Calculated properties

With r²SCAN+U, we obtain for KGe2V3O9 in P63/mmc, No. 194 a calculated density of 3.90 g/cm^3 and an energy above the convex hull of competing phases of -12 meV/atom.

Calculations on K2Bi2O5 in Ima2, No. 46 with r²SCAN+rVV10 yield a calculated density of 6.28 g/cm^3, an energy above the convex hull of competing phases of 25 meV/atom, a cohesive energy of 3.73 eV/atom and an electronic DOS g(EF) of 0.04 per eV per atom.

With r²SCAN, we obtain for Ca2Zn3Pb6 in Cmcm a calculated density of 8.52 g/cm^3, an energy above the convex hull of competing phases of 116 meV/atom, a cohesive energy of 2.51 eV/atom and an electronic DOS g(EF) of 0.28 per eV per atom.

With r²SCAN, we obtain for LuCoGa5 in P4/mmm, No. 123 (NM calculation) a calculated density of 8.46 g/cm^3, a cohesive energy of 3.75 eV/atom and an electronic DOS g(EF) of 0.254 per eV per atom.